AM05 gives the (100) surface of B19 TiAu in Pmma, No. 51 (4.6 Å film) a magnetization M of 0.67 Bohr magnetons per atom.
r2SCAN+rVV10 predicts that the (001) surface of scandium vanadium oxide (ScVO₃) in Pnma, No. 62 (7.5 Å film) has a magnetization M of 0.40 Bohr magnetons per atom.
DFT-LDA predicts that the (001) surface of lead ruthenium bismuth oxide (Pb₂RuBiO₆) in P2₁/c, No. 14 (12.5 Å film) (remark: not the ground state) has a magnetization M of 0.21 Bohr magnetons per atom.
r2SCAN meta-GGA predicts that a thin film exposing the (001) face of Ru₂Co₃ intermetallic (about 13 Å thick ({110} on the underlying cubic axes), with Pd for the outermost Ru) has a magnetization M of 1.25 Bohr magnetons per atom.
r2SCAN+rVV10 predicts that a freestanding sheet of CoTeMoO₆ in P2₁2₁2, No. 18 (1 layer) (remark: not the ground state) has a magnetization M of 0.33 Bohr magnetons per atom.
DFT (PBEsol) gives Fe5Si in P-3m1 a magnetization M of 1.57 Bohr magnetons per atom.
SOGGA predicts that iron silicide (Fe₂Si) in P3̄m1, No. 164 has a magnetization M of 0.67 Bohr magnetons per atom.
MS0 predicts that Nb₂TiVS₅O₃ in Cm, No. 8 has a magnetization M of 0.17 Bohr magnetons per atom.
DFT (PBEsol) gives the (001) surface of cerium sulfide (Ce₂S₃) in Pnma, No. 62 (7.6 Å film) a magnetization M of 0.40 Bohr magnetons per atom.
DFT (PBEsol) predicts that the (101) surface of barium strontium iron oxide (BaSr₂Fe₂O₆) in I4/mmm, No. 139 (7.6 Å film) (remark: not the ground state) has a magnetization M of 0.79 Bohr magnetons per atom.
BEEF-vdW gives MnAu₄Ag intermetallic in P4/mmm, No. 123 (remark: not the ground state) a magnetization M of 0.72 Bohr magnetons per atom.
HISS predicts that the (010) surface of GdNbO4 in C2/c (16.5 Å film) has a magnetization M of 1.17 Bohr magnetons per atom.
HSE06 hybrid DFT gives Fe₆SiGe₂ in P6̄2m, No. 189 a magnetization M of 1.56 Bohr magnetons per atom.
DFT (PBEsol) predicts that a thin film exposing the (100) face of Sc₂Co₂Zn intermetallic (about 10 Å thick (on the ordered crystal's own axes), with Fe for the outermost Co) has a magnetization M of 0.20 Bohr magnetons per atom.
vdW-DF-C09 predicts that the (110) surface of FePd₃Cu intermetallic in Cmcm, No. 63 (7.6 Å film) has a magnetization M of 0.83 Bohr magnetons per atom.
DFT (PBEsol) predicts that the (001) surface of CoPt₅Ni₆ intermetallic in Immm, No. 71 (16.8 Å film) has a magnetization M of 0.63 Bohr magnetons per atom.
DFT (PBEsol) gives the (010) surface of uranium chromium nitride (U₂CrN₃) in Immm, No. 71 (7.4 Å film) (remark: doubtful) a magnetization M of 0.62 Bohr magnetons per atom.
DFT (PBEsol) predicts that Rh₄Ni₅ intermetallic in I4/mmm, No. 139 has a magnetization M of 0.49 Bohr magnetons per atom.
r2SCAN meta-GGA gives the (001) surface of CrCu₈ intermetallic in I4/mmm, No. 139 (3.6 Å film) a magnetization M of 0.51 Bohr magnetons per atom.
r2SCAN+rVV10 gives the (110) surface of IrCo₂Al intermetallic in P4/mmm, No. 123 (7.4 Å film) a magnetization M of 1.02 Bohr magnetons per atom.
HSE06 hybrid DFT predicts that the (110) surface of Rh₃Co₇ intermetallic in Amm2, No. 38 (3.9 Å film) has a magnetization M of 1.80 Bohr magnetons per atom.
HSE06 hybrid DFT predicts that vanadium hafnium molybdenum oxide (V₂HfMoO₈) in Cmm2, No. 35 has a magnetization M of 0.17 Bohr magnetons per atom.
r2SCAN meta-GGA gives the (110) surface of vanadium manganese cobalt silicide (VMnCoSi) in F4̄3m, No. 216 (4.0 Å film) (remark: doubtful) a magnetization M of 0.31 Bohr magnetons per atom.
DFT (PBEsol) predicts that the (010) surface of TaRu3Co2Al4 in Amm2 (6.3 Å film) (remark: doubtful) has a magnetization M of 0.03 Bohr magnetons per atom.